Calculated properties

Tl<sub>2</sub>HgTe<sub>2</sub> in P2<sub>1</sub>/m, no. 11 was studied in AM05 (remark: doubtful: it includes the strain energy of another functional's geometry), where its energy of formation equals -0.10 eV per atom.

Within r2SCAN-L, TaAu5 in C2/m (+3% biaxial strain in the (001) plane) is found to have a density of states within about 0.2 eV of the Fermi level of 0.522 states/eV per atom, an energy relative to the unstrained cell of 15.06 meV/atom and a mean in-plane stress, positive in tension of 4.336 GPa.